Computed values

monolayer WSSe (Se side down) on Ru(10-11) was studied in r2SCAN+rVV10, where its energy per unit area to separate the interface into unrelaxed slabs equals 1.352 J m-2, its height of the monolayer above the substrate surface equals 2.302 Å, its work function Φ of the contact equals 5.003 eV and its vacuum-level shift ΔE_vac upon sheet adsorption equals -0.056 eV.
Within dielectric-dependent PBE0, the a-Zr0.7Ta0.3O2.15–GaN interface (remark: a learned potential made the glass) is found to have a computed energy gap of the insulator of 5.618 eV.